Calculated properties

cubic Ba<sub>2</sub>RuH<sub>6</sub> in Fm-3m | EV93 | direction-averaged optical dielectric constant: 4.161 | directionally averaged long-wavelength refractive index: 2.040 | birefringence Δn (n<sub>e</sub> − n<sub>o</sub>): 0.000
LuSeF in P4/nmm | SOGGA (remark: doubtful) | direction-averaged optical dielectric constant: 7.255 | directionally averaged long-wavelength refractive index: 2.693
Ba2NF in R-3m, at 4 GPa | PBEsol (remark: doubtful) | direction-averaged optical dielectric constant: 5.598 | directionally averaged long-wavelength refractive index: 2.366
rhombohedral Na<sub>4</sub>ZnAsP in R3m | PBEsol (remark: doubtful) | direction-averaged optical dielectric constant: 6.101 | directionally averaged long-wavelength refractive index: 2.470
orthorhombic RbKNa<sub>2</sub>SeS in Imm2 | PBEsol | direction-averaged optical dielectric constant: 3.813 | directionally averaged long-wavelength refractive index: 1.953
orthorhombic Fr<sub>2</sub>Au<sub>2</sub>SeS in Amm2 | r2SCAN | direction-averaged optical dielectric constant: 4.228 | directionally averaged long-wavelength refractive index: 2.056
orthorhombic K<sub>2</sub>MgBrClI<sub>2</sub> in Immm | PBEsol | direction-averaged optical dielectric constant: 3.259 | directionally averaged long-wavelength refractive index: 1.805
Zn3CdO2S2 in C2, +1% biaxial strain in the (001) plane | r2SCAN+D4 | direction-averaged optical dielectric constant: 5.403 | directionally averaged long-wavelength refractive index: 2.324
Ba4Te3O in Pm-3m | r2SCAN+D3(BJ) (remark: doubtful) | direction-averaged optical dielectric constant: 5.271 | directionally averaged long-wavelength refractive index: 2.296
monoclinic CsRb<sub>2</sub>Bi<sub>3</sub>Te<sub>2</sub>SSe<sub>3</sub> in Cm | r2SCAN+D3(BJ)-ATM | direction-averaged optical dielectric constant: 8.470 | directionally averaged long-wavelength refractive index: 2.910
Al2SSe2 in Cc | r2SCAN+D3(BJ) | direction-averaged optical dielectric constant: 5.088 | directionally averaged long-wavelength refractive index: 2.256
monoclinic Na<sub>2</sub>LaBiS<sub>4</sub> in P2/m | r2SCAN | direction-averaged optical dielectric constant: 5.969 | directionally averaged long-wavelength refractive index: 2.443
orthorhombic Mg<sub>2</sub>GaPN<sub>4</sub> in Pmn2<sub>1</sub>, +1.6% (001) biaxial strain | AK13 | direction-averaged optical dielectric constant: 4.131 | directionally averaged long-wavelength refractive index: 2.032
trigonal BaHOBr in P3m1 | PBEsol | direction-averaged optical dielectric constant: 3.385 | directionally averaged long-wavelength refractive index: 1.840 | birefringence Δn (n<sub>e</sub> − n<sub>o</sub>): -0.068
MgZnSi2O6 in I222 | PBEsol | direction-averaged optical dielectric constant: 2.560 | directionally averaged long-wavelength refractive index: 1.600
hexagonal zinc telluride in P6<sub>3</sub>mc, -1.2% (10-10) biaxial strain | AM05+U | direction-averaged optical dielectric constant: 8.200 | directionally averaged long-wavelength refractive index: 2.864; vs expt.: unstrained ZnTe (F-43m): electronic permittivity = 7.28 (300 K), refractive index = 2.71 (at 2060 nm, 298 K)